Computed values

TiV2NbO8 (space group Pm) / hybrid DFT (HSE06) / computed band-gap energy: 0.00 eV
orthorhombic Ca₂SnS₄ (space group #55), neutral missing Ca atom (v_Ca), 28-atom cell / DFT (r2SCAN) / computed max. energy gap near EF: 0.954 eV / computed energy gap between occupied and unoccupied states: 0.000 eV [observed: undoped Ca2SnS4 (orthorhombic): band gap = 2.32 eV]
Ba2MgSeO6 (space group Fm-3m), (110) surface, 11.2 Å film / DFT-PBEsol / E_vac − E_CBM: 4.66 eV
orthorhombic K₃NbSe₂Te₂ (space group #42), As substituting for Te (As_Te), 1 in 8 / DSH / computed energy gap between occupied and unoccupied states: 1.602 eV / total spin moment per cell: 1 μ_B / maximum local spin moment: 0.371 μ_B
monoclinic PdNi₂Sn₄ (space group #12) / DFT (r2SCAN) / DOS within ~0.2 eV of EF: 0.362 states/eV per atom
monoclinic NiB₂O₄ (nickel metaborate) (space group #15) / hybrid DFT (HSE06) (remark: not the ground state) / computed max. energy gap near EF: 5.000 eV / computed energy gap between occupied and unoccupied states: 5.000 eV / maximum local spin moment: 1.742 μ_B
trigonal Ti₂W₃C₂N₃ (space group #156), neutral missing W atom (v_W) (site 2 of 3), 40-atom cell / DFT-PBEsol / maximum local spin moment: 0.000 μ_B
cubic Ba₂WInO₆ (space group #225), La substituting for Ba (La_Ba), 1 in 8 / BLYP (remark: doubtful: the average over energy may be far from the value at the Fermi level itself, and can even change the other way) / DOS within ~0.4 eV of EF: 0.597 states/eV per atom
rhombohedral Sb₄Te₂S (space group #166), neutral antisite Sb on the S sublattice (Sb_S), 28-atom cell, from the pure elements / r2SCAN+D3(BJ) / E_form: 1.14 eV
Al2BAs3 (space group I-4m2), neutral As-on-B antisite, 30-atom cell / LAK / computed max. energy gap near EF: 0.463 eV / computed energy gap between occupied and unoccupied states: 0.232 eV
MgTiRhPt (space group P-42m) / hybrid DFT (HSE06) / heat of formation: -0.95 eV/atom
tetragonal Ca₂Pt₄Zn₃Ga (space group #115), neutral missing Pt atom (v_Pt) (site 1 of 3), 30-atom cell / N12 / DOS within ~0.4 eV of EF: 0.353 states/eV per atom
rhombohedral FeCo₃Ni₄ (space group #160), (11-20) face, 6.1 Å film / DFT-PBEsol / average nearest-neighbor distance: 2.356 Å / z_max − z_min of the slab's atomic positions: 4.929 Å / separation of the closest pair of atoms: 2.310 Å
BaMgAu₂Zn, (100)-cut slab, about 9 Å thick, with Pd for the outermost Au / DFT (r2SCAN) / E_vac − EF: 3.24 eV
tetragonal ordered Zr₀.₅Ti₀.₅Pd (space group #123), (110) face, 6.5 Å film / DFT (LDA) (remark: doubtful: it includes the strain energy of another functional's geometry) / specific surface energy: 1.94 J m⁻²
tetragonal YRh₂Zn₄ (space group #136), (100) face, 14.7 Å film / DFT (r2SCAN) / average nearest-neighbor distance: 2.570 Å / z_max − z_min of the slab's atomic positions: 14.22 Å / separation of the closest pair of atoms: 2.423 Å
cubic LaOH (space group #216), (110) face, 9.9 Å film / DFT-PBEsol / specific surface energy: 0.80 J m⁻²
orthorhombic Sc₅Si₂Sb (space group #69) / OFR2 / DOS within ~0.4 eV of EF: 1.149 states/eV per atom
Hf2PdH2 (space group I4/mmm), (101) surface, 12.2 Å film / r2SCAN+SOC / DOS within ~0.2 eV of EF: 0.560 states/eV per atom
Ca6CuPd2Au3 (space group Cmmm) / DFT (r2SCAN) / DOS within ~0.4 eV of EF: 0.494 states/eV per atom / mixing energy relative to Ca₂PdAu and Ca₂CuAu in the P4/mmm structure: -3.554 meV/atom
TiMo3Se7Te (space group P1), Bi substituting for Se (site 3 of 7), 1 in 14 / HSE06+D3(BJ) / DOS within ~0.4 eV of EF: 0.301 states/eV per atom
tetragonal ScZrRuAg (space group #99), neutral missing Ru atom (v_Ru), 32-atom cell / DFT (r2SCAN) / DOS within ~0.4 eV of EF: 0.757 states/eV per atom
cubic CrSbSe (space group #198) / DFT-PBEsol / lowest Γ-point phonon frequency excluding acoustic modes (imaginary reported as negative): 78.15 cm⁻¹
orthorhombic HfGeSi₂O₈ (space group #35), (100) face, 9.2 Å film / hybrid DFT (HSE06) / ionisation energy: 8.13 eV
L12 TiPd₃ / DFT (LDA) / DOS within ~0.4 eV of EF: 0.908 states/eV per atom
triclinic Mg₃ZnGa₂P₂N₈ (space group #1) / r2SCAN+D3(BJ)-ATM / heat of formation: -0.92 eV/atom
monoclinic Mg₂Cd₃STe₄ (space group #8), (010) face, 4.5 Å film / WC / computed band-gap energy: 2.55 eV
In3AlPSb3 (space group R3m), Bi substituting for Sb (next to 1 Al and 3 In), 16.7% Bi / DFT-PBEsol / DOS within ~0.4 eV of EF: 0.064 states/eV per atom
TiV2Sn (space group P42/mmc) / DFT-PBEsol / DOS within ~0.4 eV of EF: 1.374 states/eV per atom
triclinic ZrGeSSe₃ (space group #1) / rev-vdW-DF2 / cell volume per atom: 24.6 A^3/atom
rhombohedral La₂ZnPtO₆ (space group #148), (11-20) face, 8.5 Å film / hybrid DFT (HSE06) / ionisation energy: 6.40 eV
monoclinic ordered Pt₃Si₀.₅Ge₀.₅ (space group #8) / DFT (r2SCAN) / calculated density: 17.39 g cm⁻³ / average nearest-neighbor distance: 2.412 Å / mean interatomic distance between silicon and its 6 nearest neighbouring atoms: 2.436 Å / mean interatomic distance between germanium and its 6 nearest neighbouring atoms: 2.509 Å